compound & symmetry & method & result \\
\hline
Co3 Mn1 Se4 & P4/nmm, tetragonal & r²SCAN+rVV10 & largest atomic magnetic moment 4.25 Bohr magnetons; spontaneous magnetization 0.00 T; magnitude of the spin polarization at the Fermi level 0.00 %; magnetic energy difference ΔE = E_other − E_FM (lowest-energy other order) -65 meV per magnetic atom \\
B1 Cr3 O6 & Pnma, orthorhombic & r²SCAN & bulk modulus B 220 GPa \\
Fe1 Ga3 Pd1 & P3m1, trigonal & r²SCAN & G-modulus 45 GPa; E 120 GPa \\
NbCo2As3 & Pmn21 & r²SCAN+rVV10 & volume per atom 14.6 Å^3/atom \\
Pt2 Se4 Te1 & P-1, triclinic & r²SCAN+rVV10 & E_form -0.35 eV atom⁻¹ \\
Fe1 Hf1 S5 Zr1 & P2/c, monoclinic & r²SCAN+rVV10 & E_form -1.47 eV atom⁻¹ \\
Fe1 Hf1 Si3 & Pnma, orthorhombic & r²SCAN & volume per atom 14.0 Å^3/atom \\
Mn4 Nb3 Si4 Zr1 & P-62m, hexagonal & LDA & ρ_calc 7.24 g cm⁻³; E_hull (compound itself excluded from the hull) 14 meV per atom; D(E_F) 0.55 per eV per atom \\